| formula | space group | method | remark | formation enthalpy [eV/atom] |
|---|---|---|---|---|
| WNiAl | Cmmm | PBEsol | - | -0.2 |
| tetragonal TiSiP | P4/nmm | PBEsol | - | -0.8 |
| Sr3Ag2Zn2As4 | P-3m1 | r2SCAN | - | -0.9 |
| monoclinic Mn2Hg3Se2Te3 | C2/m | r2SCAN | - | -0.3 |
| orthorhombic Na2PdSe2 | Cmc2_1 | PET-OMat-S (machine-learned potential) | - | -0.8 |
| rhombohedral KBe2BO3Br2 | R32 | PBEsol | - | -2.3 |
| rhombohedral KNaBa2Br6 | R3 | PET-OMAD-S (machine-learned potential) | - | -2.1 |
| rhombohedral PtPd2Ge4 | R-3m | r2SCAN | - | -0.3 |
| orthorhombic Nb3C2N | Immm | OFR2 | - | -0.9 |
| orthorhombic IrCo5Al2 | Amm2 | PBEsol | - | -0.2 |
| La2CuO4 | Cmce | PBEsol | - | -2.7 |
| CdIn2O4 | R3m | LDA | doubtful: it includes the strain energy of another functional's geometry | -1.7 |